Task: estimate the LDA result for Al2NP in P-6m2.
Answer: m_h* (harmonic average over directions) 1.167 mₑ

Q: What does PBEsol give for orthorhombic HfSiO4 in Cmmm (+3% [010]/[100] shear strain)?
A: The m_h* (harmonic average over directions) is 1.731 mₑ, the E_strained − E_unstrained is 1.954 meV/atom and the shear stress σ_s is 2.068 GPa.

Q: What does PBEsol give for trigonal ordered Ge0.125Si0.875C in P3m1 ([0001] axis strained uniaxially by -1%)?
A: The m_h* (harmonic average over directions) is 0.662 mₑ, the E_strained − E_unstrained is 1.770 meV/atom and the uniaxial stress (tension positive) is -5.300 GPa.

Q: What does PBEsol give for PbSiF6 in R-3 (+1% biaxial strain in the (10-10) plane, other dimensions held) (remark: doubtful)?
A: The m_h* (harmonic average over directions) is 4.342 mₑ.

Task: estimate the rev-vdW-DF2 result for RuO4 in C2/c (+1.6% uniaxial strain along [001], other dimensions held) (remark: doubtful).
Answer: m_h* (harmonic average over directions) 4.598 mₑ

Task: estimate the r²SCAN result for tetragonal Ba2PbHfO6 in P4/mmm (remark: doubtful).
Answer: m_h* (harmonic average over directions) 1.216 mₑ

Q: What does PBEsol give for triclinic ScInTiSiO7 in P1 (cell parameters taken from ScInGeSiO7)?
A: The m_h* (harmonic average over directions) is 1.732 mₑ.

Task: estimate the PBE result for In2Al8P5Sb5 in Cm (+1.5% uniaxial strain along [010]).
Answer: m_h* (harmonic average over directions) 0.336 mₑ, E_strained − E_unstrained 1.569 meV/atom and uniaxial stress (tension positive) 1.282 GPa

Q: What does PBE give for orthorhombic BaPbZr2O6 in Pmm2 (remark: doubtful)?
A: The m_h* (harmonic average over directions) is 1.661 mₑ.

Q: What does PBE+D3(BJ) give for orthorhombic GaAlO3 in Pmn21 (remark: doubtful)?
A: The m_h* (harmonic average over directions) is 2.540 mₑ.

Q: What does r²SCAN give for Na2CO3 in C2/m (-1.5% biaxial strain in the (001) plane) (remark: doubtful)?
A: The m_h* (harmonic average over directions) is 2.799 mₑ.

Task: estimate the PBEsol result for tetragonal CsRbMgSe2 in P-4m2.
Answer: m_h* (harmonic average over directions) 2.285 mₑ, VRH shear modulus G 9.64 GPa, Young's modulus E in the Hill approximation 25.58 GPa, stiffness matrix element C11 33.10 GPa and stiffness matrix element C12 23.93 GPa